Simulation summary

According to GGA-PBEsol, AgInTe2 (space group Pca21) has an E_form of -0.16 eV per atom. Experimentally, AgInTe2 (I-42d) has a formation enthalpy of -123 kJ/mol.

At the HSE level, the titanium niobium antimonide Ti2NbSb (space group Ama2, #40) (remark: doubtful: it includes the strain energy of another functional's geometry) shows an E_form of -0.42 eV per atom.

According to DFT-LDA, the Nb-W-Ru-Co compound NbWRuCo5 (space group Pmm2, #25) (remark: doubtful: it includes the strain energy of another functional's geometry) has an E_form of -0.17 eV per atom.

According to GGA-PBEsol, CaSnTeO6 (space group P312, #149) has an E_form of -1.89 eV per atom.

According to GGA-PBEsol, the Rh-Cu-Al compound Rh3CuAl2 (space group P3m1, #156) has an E_form of -0.38 eV per atom.

According to r²SCAN, Cd3MgS3Te (space group Amm2) has an E_form of -0.77 eV per atom.

According to MACE-MPA-0 (machine-learned potential), the Mo-Rh-Co-Ir compound Mo4Rh8Co3Ir (space group Cm, #8) has an E_form of -0.17 eV per atom.

At the rev-vdW-DF2 level, the hafnium zirconium selenide HfZr2Se6 (space group P-31m, #162) (P-31m order with 33% unlike pairs) shows an E_form of -1.37 eV per atom.